(11-20) rhombohedral ordered ZnSe0.2Te0.8 surface (space group R3m), d_slab = 8.5 Å by DFT (PBEsol) => ionization energy 5.3 eV
Sb4SeTe5, neutral Te vacancy (site 2 of 3) in a sheet, 20-atom cell by DFT (PBE) => height between the outermost atoms 7.365 Å, mean outward shift of the defect site's first shell of neighbours -0.063 Å, largest shift of a host atom 0.225 Å
orthorhombic PdS2 by rev-vdW-DF2 => density of states within about 0.4 eV of the Fermi level 0.161 states/eV per atom
hexagonal MgRh6As4 (space group P-6m2), Pt substituting for Rh (4-fold site), substitution level 1/18 by DFT (PBEsol) => density of states within about 0.4 eV of the Fermi level 0.460 states/eV per atom
orthorhombic PdSe2 (space group Pbca), neutral antisite Se on the Pd sublattice, Se-rich limit, 24-atom supercell by optB88-vdW (remark: doubtful: it includes the strain energy of another functional's geometry) => defect formation energy 1.2 eV
rhombohedral BaAlBTiO6 (space group R3) by DFT (PBEsol) (remark: doubtful: it includes the strain energy of another functional's geometry) => energy of formation -2.9 eV/atom
(1 0 0) tetragonal TaWMo surface (space group I4mm), d_slab = 6.4 Å by DFT (PBEsol) => mean distance to the nearest neighbour 2.609 Å, distance between the film's outermost nuclei 4.818 Å, shortest distance between two atoms 2.526 Å
tetragonal CuNi3Zn4 (space group I4/mmm) by PET-OMat-S (machine-learned potential) => energy of formation -0.2 eV/atom
cubic ordered BaTe0.25Se0.75 (space group Pm-3m) by DFT (PBEsol) => mean electron mass 0.37 m_e
(0 1 0) monoclinic Ag2CuSn surface (space group P21/m), d_slab = 6.8 Å by r2SCAN meta-GGA => surface energy 0.8 J/m2
rhombohedral TiW2B6 (space group R-3m), neutral vacant W site, supercell of 36 atoms by DFT (PBE) => density of states within about 0.4 eV of the Fermi level 0.351 states/eV per atom
(11-20) trigonal SnGe4Si surface (space group P3m1), film thickness: 6.1 Å, termination: H by r2SCAN meta-GGA => electron affinity 3.3 eV